Calculated properties

| formula | space group | theory | result |
|---|---|---|---|
| monoclinic ordered Ta$_{0.5}$Nb$_{0.5}$O$_2$ | P2/c | r²SCAN | average Ta Bader charge 2.97 e; average Nb Bader charge 2.11 e; average O Bader charge -1.27 e |
| monoclinic Ag1 K2 S8 U3 | Cm | r²SCAN+rVV10 | total magnetic moment per atom 0.36 μB per atom |
| wadeite-type K$_2$TiSi$_3$O$_9$ | - | r²SCAN | hole eff. mass (ab plane) 6.6 mₑ; c-axis hole effective mass 2.7 mₑ |
| cubic Ir3 Ru1 | Pm-3m | r²SCAN | average Ru Bader charge 0.36 e; average Ir Bader charge -0.12 e |
| cubic Al1 F6 K1 Rb2 | Fm-3m | r²SCAN | computed minimum direct energy gap 7.62 eV |
| Heusler Fe$_2$TiSn | Fm-3m | r²SCAN | average atomic basin volume of iron from Bader analysis 14.3 Å3; average atomic basin volume of titanium from Bader analysis 10.4 Å3; average atomic basin volume of tin from Bader analysis 18.7 Å3 |
| orthorhombic Pd1 Ti1 Zn6 | Amm2 | r²SCAN | logarithmic volume derivative of the magnetic moment 3.83; bulk modulus under hydrostatic loading 112 GPa |
| monoclinic Cl6 Cs1 Pu1 Sn1 | C2 | r²SCAN+rVV10 shifted to the HSE06 gap | long-wavelength index of refraction 1.68; electronic part of the relative permittivity (ε$_{el}$) 2.83; refractive index n (λ = 589 nm) 1.71; long-wavelength refractive-index anisotropy 0.047; refractive-index anisotropy at 589 nm 0.052; reciprocal dispersive power 38 |
| rhombohedral Ag1 Mn2 O6 Pa1 | R3 | r²SCAN+U | per-atom electron population of the occupied Pa(5f) states 1.5; band center ε_5f − E$_{VBM}$ of occupied Pa states -3.06 eV; per-atom electron population of the occupied O(2p) states 4.9; band center ε_2p − E$_{VBM}$ of occupied O states -3.71 eV |
| orthorhombic N1 Sb1 Sc4 Sn1 | Cmcm | r²SCAN | ΔH$_f$ -1.22 eV atom⁻¹ |
| triclinic C$_{18}$H$_{20}$Br$_2$N$_4$O$_6$ | P-1 | r²SCAN+rVV10 | average atomic basin volume of carbon from Bader analysis 8.5 Å3; average atomic basin volume of hydrogen from Bader analysis 5.3 Å3; average atomic basin volume of oxygen from Bader analysis 17.3 Å3; average atomic basin volume of nitrogen from Bader analysis 13.4 Å3; average atomic basin volume of bromine from Bader analysis 37.1 Å3 |
| monoclinic B1 Gd2 I5 Sc2 | C2/m | r²SCAN+rVV10 | ΔH$_f$ -1.23 eV atom⁻¹ |